Simulation summary

With r2SCAN+rVV10, we obtain for Tl(0001) on O-ended PtCoO2(0001) (delafossite structure) a separation work of 2.45 J/m², an adhesion work (no more than twice the surface energy of the metal) of 0.94 J/m², a Young contact angle θY of 0 ° and an interfacial separation of 2.17 Å. With r2SCAN+rVV10, we obtain for the Ru(0001)/LiTaO₃(101̄0) interface (remark: this method failed a lab check: a work of adhesion's change between two substrates) a separation work of 1.42 J/m², an adhesion work (no more than twice the surface energy of the metal) of 1.42 J/m² and a Young contact angle θY of 124 °. Calculations on orthorhombic Pd₃B(001)/cubic TiN(100) with r2SCAN+rVV10 yield an ideal work of separation (W_sep) of 2.11 J/m², a minimum atom–atom distance between film and substrate of 1.45 Å and a contact potential difference (CPD) of 2.16 eV. With r2SCAN+rVV10, we obtain for Ag(001) on MoO2(100) (tugarinovite structure) a separation work of 1.09 J/m², an adhesion work (no more than twice the surface energy of the metal) of 1.09 J/m², a Young contact angle θY of 99 ° and an interfacial separation of 2.04 Å. Calculations on I41/amd WB(001) on F-43m LiAlGe(110) with r2SCAN+rVV10 (remark: this method failed a lab check: work of separation) yield an ideal work of separation (W_sep) of 2.10 J/m². Calculations on orthorhombic Pd₂B(010)/orthorhombic RuSb₂(101) with r2SCAN+rVV10 (remark: this method failed a lab check: work of separation) yield an ideal work of separation (W_sep) of 2.19 J/m². With r2SCAN+rVV10, we obtain for the Cu(001)/WSi₂(110) interface a separation work of 3.36 J/m², an adhesion work (no more than twice the surface energy of the metal) of 3.36 J/m², a Young contact angle θY of 49 ° and an interfacial separation of 2.00 Å. Calculations on double-layer LuOI with r2SCAN+rVV10 yield a work of adhesion (Wad) of 0.268 J/m², an in-plane interlayer spring constant per unit area (k∥) of 14.2 GPa/nm and an interlayer gap between outermost atomic planes of 3.288 Å.